Calculated properties

When an isolated system of one neutral sulfur atom and one neutral thallium atom (pair energy minus the sum of the isolated-atom energies, lowest state found) is calculated with scalar-relativistic PBE0 (remark: not checked against measurements; lacks spin-orbit coupling, which matters here), the interaction energy (1.6 Å apart) is 8.744 eV, the interaction energy (1.8 Å apart) is 1.347 eV, the interaction energy (2 Å apart) is -1.697 eV and the interaction energy (2.2 Å apart) is -2.730 eV.
We ran scalar-relativistic r2SCAN on an isolated system of one neutral potassium atom and one neutral zirconium atom (pair energy minus the sum of the isolated-atom energies, lowest state found) (remark: not checked against measurements) and found that its interaction energy (0.6 Å apart) is 802.3 eV, its interaction energy (0.7 Å apart) is 499.5 eV, its interaction energy (0.8 Å apart) is 318.6 eV and its interaction energy (0.9 Å apart) is 204.1 eV.
When an isolated system of one neutral niobium atom and one neutral rhodium atom (pair energy minus the sum of the isolated-atom energies, lowest state found) is calculated with scalar-relativistic r2SCAN (remark: not checked against measurements), the interaction energy (0.7 Å apart) is 898.2 eV, the interaction energy (0.8 Å apart) is 528.5 eV, the interaction energy (0.9 Å apart) is 308.5 eV, the interaction energy (1 Å apart) is 182.2 eV, the interaction energy (1.1 Å apart) is 108.8 eV and the interaction energy (1.2 Å apart) is 64.39 eV.
We ran scalar-relativistic r2SCAN on an isolated system of one neutral carbon atom and one neutral bismuth atom (pair energy minus the sum of the isolated-atom energies, lowest state found) (remark: not checked against measurements; lacks spin-orbit coupling, which matters here) and found that its interaction energy (1.4 Å apart) is 7.650 eV, its interaction energy (1.5 Å apart) is 2.970 eV, its interaction energy (1.6 Å apart) is 0.060 eV, its interaction energy (1.8 Å apart) is -2.538 eV and its interaction energy (2 Å apart) is -2.978 eV.
When an isolated system of one neutral potassium atom and one neutral cobalt atom (pair energy minus the sum of the isolated-atom energies, lowest state found) is calculated with scalar-relativistic r2SCAN (remark: not checked against measurements; r2SCAN's free Co atom has a configuration that isn't the lowest in CCSD(T)), the interaction energy (2.4 Å apart) is -1.018 eV.
When an isolated system of one neutral zinc atom and one neutral cesium atom (pair energy minus the sum of the isolated-atom energies, lowest state found) is calculated with scalar-relativistic r2SCAN (remark: not checked against measurements), the interaction energy (1.3 Å apart) is 52.14 eV, the interaction energy (1.4 Å apart) is 36.10 eV, the interaction energy (1.5 Å apart) is 25.31 eV, the interaction energy (1.6 Å apart) is 17.97 eV, the interaction energy (1.8 Å apart) is 9.433 eV and the interaction energy (2 Å apart) is 5.230 eV.
When an isolated system of one neutral niobium atom and one neutral antimony atom (pair energy minus the sum of the isolated-atom energies, lowest state found) is calculated with scalar-relativistic MP2 (remark: not checked against measurements; less sure, as one determinant describes the pair poorly), the interaction energy (1.4 Å apart) is 49.12 eV.
We ran scalar-relativistic CCSD(T) on an isolated pair of neutral V and In atoms (lowest electronic state found, relative to the separate atoms) (remark: not checked against measurements; less sure, as one determinant describes the pair poorly) and found that its interaction energy (1.6 Å apart) is 13.86 eV.
We ran scalar-relativistic r2SCAN on an isolated system of one neutral scandium atom and one neutral selenium atom (pair energy minus the sum of the isolated-atom energies, lowest state found) (remark: not checked against measurements) and found that its interaction energy (0.6 Å apart) is 702.8 eV, its interaction energy (0.7 Å apart) is 429.5 eV, its interaction energy (0.8 Å apart) is 275.6 eV, its interaction energy (0.9 Å apart) is 179.1 eV, its interaction energy (1 Å apart) is 115.4 eV and its interaction energy (1.1 Å apart) is 74.29 eV.
When an isolated system of one neutral nickel atom and one neutral selenium atom (pair energy minus the sum of the isolated-atom energies, lowest state found) is calculated with scalar-relativistic ωB97M-V (remark: not checked against measurements), the interaction energy (0.6 Å apart) is 836.6 eV, the interaction energy (0.7 Å apart) is 483.6 eV, the interaction energy (0.8 Å apart) is 285.1 eV, the interaction energy (0.9 Å apart) is 165.5 eV, the interaction energy (1 Å apart) is 97.47 eV and the interaction energy (1.1 Å apart) is 58.84 eV.
We ran scalar-relativistic CCSD(T) on an isolated system of one neutral scandium atom and one neutral krypton atom (pair energy minus the sum of the isolated-atom energies, lowest state found) (remark: not checked against measurements) and found that its interaction energy (0.4 Å apart) is 2617.4 eV, its interaction energy (0.45 Å apart) is 1840.3 eV, its interaction energy (0.5 Å apart) is 1334.1 eV, its interaction energy (0.6 Å apart) is 766.0 eV, its interaction energy (0.7 Å apart) is 479.1 eV and its interaction energy (0.8 Å apart) is 312.2 eV.
We ran scalar-relativistic LDA on an isolated system of one neutral chlorine atom and one neutral silver atom (pair energy minus the sum of the isolated-atom energies, lowest state found) (remark: not checked against measurements) and found that its interaction energy (1.2 Å apart) is 41.96 eV, its interaction energy (1.3 Å apart) is 25.88 eV, its interaction energy (1.4 Å apart) is 15.25 eV, its interaction energy (1.5 Å apart) is 8.176 eV, its interaction energy (1.6 Å apart) is 3.495 eV and its interaction energy (1.8 Å apart) is -1.494 eV.
When a neutral K atom interacting with a second neutral K atom in vacuum (pair energy minus the sum of the isolated-atom energies, lowest state found) is calculated with scalar-relativistic MP2 (remark: not checked against measurements), the interaction energy (1.1 Å apart) is 70.63 eV, the interaction energy (1.2 Å apart) is 51.34 eV, the interaction energy (1.3 Å apart) is 37.40 eV, the interaction energy (1.4 Å apart) is 27.39 eV, the interaction energy (1.5 Å apart) is 20.01 eV and the interaction energy (1.6 Å apart) is 14.53 eV.
We ran scalar-relativistic LDA on an isolated system of one neutral arsenic atom and one neutral cesium atom (pair energy minus the sum of the isolated-atom energies, lowest state found) (remark: not checked against measurements) and found that its interaction energy (0.7 Å apart) is 874.5 eV, its interaction energy (0.8 Å apart) is 529.9 eV, its interaction energy (0.9 Å apart) is 329.5 eV, its interaction energy (1 Å apart) is 213.3 eV, its interaction energy (1.1 Å apart) is 142.5 eV and its interaction energy (1.2 Å apart) is 96.66 eV.
We ran scalar-relativistic r2SCAN on an isolated system of one neutral silicon atom and one neutral tungsten atom (pair energy minus the sum of the isolated-atom energies, lowest state found) (remark: not checked against measurements; lacks spin-orbit coupling, which matters here) and found that its interaction energy (1.5 Å apart) is 10.69 eV, its interaction energy (1.6 Å apart) is 5.628 eV, its interaction energy (1.8 Å apart) is 0.063 eV, its interaction energy (2 Å apart) is -2.144 eV and its interaction energy (2.2 Å apart) is -2.866 eV.
We ran scalar-relativistic CCSD(T) on an isolated system of one neutral boron atom and one neutral rubidium atom (pair energy minus the sum of the isolated-atom energies, lowest state found) (remark: not checked against measurements) and found that its interaction energy (0.125 Å apart) is 8777.0 eV, its interaction energy (0.15 Å apart) is 6333.5 eV, its interaction energy (0.2 Å apart) is 3650.8 eV, its interaction energy (0.25 Å apart) is 2346.2 eV, its interaction energy (0.3 Å apart) is 1619.8 eV and its interaction energy (0.35 Å apart) is 1139.8 eV.
When an isolated system of one neutral lithium atom and one neutral tungsten atom (pair energy minus the sum of the isolated-atom energies, lowest state found) is calculated with scalar-relativistic LDA (remark: not checked against measurements; lacks spin-orbit coupling, which matters here), the interaction energy (1.3 Å apart) is 6.932 eV, the interaction energy (1.4 Å apart) is 4.671 eV, the interaction energy (1.5 Å apart) is 3.304 eV, the interaction energy (1.6 Å apart) is 2.190 eV, the interaction energy (1.8 Å apart) is 0.129 eV and the interaction energy (2 Å apart) is -1.043 eV.
When an isolated system of one neutral chlorine atom and one neutral lanthanum atom (pair energy minus the sum of the isolated-atom energies, lowest state found) is calculated with scalar-relativistic r2SCAN (remark: not checked against measurements), the interaction energy (0.6 Å apart) is 942.9 eV, the interaction energy (0.7 Å apart) is 567.2 eV, the interaction energy (0.8 Å apart) is 366.9 eV and the interaction energy (0.9 Å apart) is 245.6 eV.
When an isolated system of one neutral manganese atom and one neutral lead atom (pair energy minus the sum of the isolated-atom energies, lowest state found) is calculated with scalar-relativistic ωB97M-V (remark: not checked against measurements; lacks spin-orbit coupling, which matters here), the interaction energy (1.6 Å apart) is 16.65 eV, the interaction energy (1.8 Å apart) is 6.832 eV, the interaction energy (2 Å apart) is 2.308 eV, the interaction energy (2.2 Å apart) is 0.266 eV and the interaction energy (2.4 Å apart) is -0.582 eV.
We ran scalar-relativistic Hartree-Fock on an isolated system of one neutral manganese atom and one neutral palladium atom (pair energy minus the sum of the isolated-atom energies, lowest state found) (remark: not checked against measurements) and found that its interaction energy (2 Å apart) is 1.190 eV.
When an isolated pair of neutral Si and Zn atoms (lowest electronic state found, relative to the separate atoms) is calculated with scalar-relativistic CCSD(T) (remark: not checked against measurements), the interaction energy (0.2 Å apart) is 8019.4 eV, the interaction energy (0.25 Å apart) is 5038.6 eV, the interaction energy (0.3 Å apart) is 3294.1 eV, the interaction energy (0.35 Å apart) is 2226.9 eV, the interaction energy (0.4 Å apart) is 1546.6 eV and the interaction energy (0.45 Å apart) is 1108.3 eV.
When an isolated system of one neutral carbon atom and one neutral cadmium atom (pair energy minus the sum of the isolated-atom energies, lowest state found) is calculated with scalar-relativistic r2SCAN (remark: not checked against measurements), the interaction energy (0.45 Å apart) is 821.6 eV, the interaction energy (0.5 Å apart) is 616.2 eV, the interaction energy (0.6 Å apart) is 346.4 eV, the interaction energy (0.7 Å apart) is 197.2 eV, the interaction energy (0.8 Å apart) is 116.3 eV and the interaction energy (0.9 Å apart) is 71.20 eV.
When an isolated system of one neutral iron atom and one neutral yttrium atom (pair energy minus the sum of the isolated-atom energies, lowest state found) is calculated with scalar-relativistic MP2 (remark: not checked against measurements), the interaction energy (1.1 Å apart) is 55.21 eV and the interaction energy (1.6 Å apart) is 1.009 eV.
When an isolated system of one neutral rubidium atom and one neutral barium atom (pair energy minus the sum of the isolated-atom energies, lowest state found) is calculated with scalar-relativistic r2SCAN (remark: not checked against measurements), the interaction energy (1.4 Å apart) is 68.50 eV, the interaction energy (1.5 Å apart) is 49.62 eV, the interaction energy (1.6 Å apart) is 36.11 eV, the interaction energy (1.8 Å apart) is 19.41 eV, the interaction energy (2 Å apart) is 10.71 eV and the interaction energy (2.2 Å apart) is 5.935 eV.
When an isolated pair of neutral Ne and Mn atoms (lowest electronic state found, relative to the separate atoms) is calculated with scalar-relativistic Hartree-Fock (remark: not checked against measurements), the interaction energy (0.4 Å apart) is 1025.5 eV, the interaction energy (0.45 Å apart) is 718.4 eV, the interaction energy (0.5 Å apart) is 513.8 eV, the interaction energy (0.6 Å apart) is 282.5 eV, the interaction energy (0.7 Å apart) is 171.2 eV and the interaction energy (0.8 Å apart) is 112.9 eV.
We ran scalar-relativistic r2SCAN on an isolated system of one neutral tin atom and one neutral lutetium atom (pair energy minus the sum of the isolated-atom energies, lowest state found) (remark: not checked against measurements) and found that its interaction energy (0.9 Å apart) is 420.6 eV, its interaction energy (1 Å apart) is 265.8 eV, its interaction energy (1.1 Å apart) is 173.2 eV, its interaction energy (1.2 Å apart) is 114.7 eV, its interaction energy (1.3 Å apart) is 76.37 eV and its interaction energy (1.4 Å apart) is 50.73 eV.
When an isolated pair of neutral Ne and Zr atoms (lowest electronic state found, relative to the separate atoms) is calculated with scalar-relativistic PBE0 (remark: not checked against measurements), the interaction energy (0.5 Å apart) is 828.9 eV, the interaction energy (0.6 Å apart) is 471.6 eV, the interaction energy (0.7 Å apart) is 270.2 eV, the interaction energy (0.8 Å apart) is 161.4 eV, the interaction energy (0.9 Å apart) is 101.4 eV and the interaction energy (1 Å apart) is 66.21 eV.
We ran scalar-relativistic PBE0 on an isolated system of one neutral chlorine atom and one neutral zinc atom (pair energy minus the sum of the isolated-atom energies, lowest state found) (remark: not checked against measurements) and found that its interaction energy (1.8 Å apart) is -1.052 eV and its interaction energy (2 Å apart) is -2.123 eV.
We ran scalar-relativistic LDA on an isolated system of one neutral calcium atom and one neutral zirconium atom (pair energy minus the sum of the isolated-atom energies, lowest state found) (remark: not checked against measurements) and found that its interaction energy (0.25 Å apart) is 8535.9 eV, its interaction energy (0.3 Å apart) is 5626.2 eV, its interaction energy (0.35 Å apart) is 3915.3 eV, its interaction energy (0.4 Å apart) is 2704.0 eV, its interaction energy (0.45 Å apart) is 1922.8 eV and its interaction energy (0.5 Å apart) is 1413.7 eV.
We ran scalar-relativistic LDA on an isolated system of one neutral sulfur atom and one neutral cesium atom (pair energy minus the sum of the isolated-atom energies, lowest state found) (remark: not checked against measurements) and found that its interaction energy (2 Å apart) is 0.350 eV, its interaction energy (2.2 Å apart) is -1.775 eV and its interaction energy (2.4 Å apart) is -2.759 eV.
When an isolated system of one neutral neon atom and one neutral zinc atom (pair energy minus the sum of the isolated-atom energies, lowest state found) is calculated with scalar-relativistic CCSD(T) (remark: not checked against measurements), the interaction energy (1 Å apart) is 48.22 eV, the interaction energy (1.1 Å apart) is 29.48 eV, the interaction energy (1.2 Å apart) is 18.32 eV, the interaction energy (1.3 Å apart) is 11.64 eV, the interaction energy (1.4 Å apart) is 7.608 eV and the interaction energy (1.5 Å apart) is 5.121 eV.
We ran scalar-relativistic ωB97M-V on an isolated system of one neutral chlorine atom and one neutral rhenium atom (pair energy minus the sum of the isolated-atom energies, lowest state found) (remark: not checked against measurements) and found that its interaction energy (0.7 Å apart) is 566.7 eV, its interaction energy (0.8 Å apart) is 344.6 eV and its interaction energy (0.9 Å apart) is 211.7 eV.